DFT results

- CrFe2Pt4 (I4/mmm): r2SCAN shear modulus 88 GPa, modulus of elasticity 231 GPa
- LaTa₃W₂MoS₁₂ (No. 2): r2SCAN+rVV10 mass per unit volume 6.32 g/cm3, cohesive energy 5.92 eV atom⁻¹
- Ni₃Pd₂ (No. 166): r2SCAN (remark: the magnetic order is undecided) magnetization M 0.62 Bohr magnetons per atom
- B₁₃C₃N₁₂ (No. 174): HSE06 calculated E_g^dir 1.40 eV